Calculated properties

| Formula | System | Method | Remark | Slab LUMO energy vs. vacuum after reaction, with any gas-phase product removed [eV] |
|---|---|---|---|---|
| Si(111) with a monolayer of H (one on each outermost Si atom) | etch step (*Si)3Si• + CHF3(g) → (*Si)3SiF + CHF2(g) (the dangling bond taking F from CHF3), 1.15 nm² supercell | r2SCAN+rVV10 | its k-points omit Γ, so the gap may be too wide | -3.83 |
| Ge(100)-(2×1), with one H on each dimer atom | etch step (*Ge)2(*GeH)GeH + H2O(g) + H2O(g) → (*Ge)2(*GeH)Ge(OH) + H2(g) + H2O(g) (H2O replacing H, with a second H2O as the proton's relay), 1.28 nm² cell | HSE06-D3(BJ)//r2SCAN+rVV10 | its k-points omit Γ, so the gap may be too wide | -3.38 |
| a-SiO$_{2}$ (4.1 OH/nm²) | etch step (*O)SiF3 + PF5(g) → *OPF4 + SiF4(g) (PF5 breaking the last Si-O back bond; once the site has reacted with 2 HF), reacting Si initially has nearest neighbors F at 1.56, 1.57 and 1.57 Å and O at 1.60 Å and loses its bond to the one at 1.60 Å, 1.45 nm² cell | HSE06-D3(BJ)//r2SCAN+rVV10 | one patch of a glass that a learned potential made; one site of one small amorphous model; the surface is metastable, as it has a lower form | -1.45 |